## SiH$_2$Cl$_2$ + H$_2$O$_2$ → SiHCl$_2$OOH + H$_2$ (gas-phase protonolysis)
PW6B95-D3(BJ)//ωB97X-D3(BJ) results
heat of reaction ΔH at 298 K: -85.5 kJ mol⁻¹

## gas-phase reaction Hf(MeCp)2(CH3)2 + cyclo[CH2SiH2CH2SiH2] → Hf(CH2SiH2CH2SiH2CH3)(MeCp)2(CH3), second reactant: a molecular model of a carbosilane ring of two Si; surface modeled: a low-k organosilicate
PW6B95-D3(BJ)//ωB97X-D3(BJ) results
remark: not checked against measurements
heat of reaction ΔH at 298 K: -107.2 kJ mol⁻¹